When Cu1 Mg1 Sc1 Zn1 [#216] is calculated with DFT-r2SCAN, the E_form is -0.27 eV/atom. We ran rev-vdW-DF2 on Se4 Sn1 Te4 W3 [#25] (remark: doubtful: it includes the strain energy of another functional's geometry) and found that its E_form is -0.04 eV/atom. When Ga7NP3As3 [R3m] is calculated with DFT-PBEsol, the E_form is -0.26 eV/atom. We ran DFT (LDA) on B2 Mo2 V1 [#127] and found that its E_form is -0.61 eV/atom.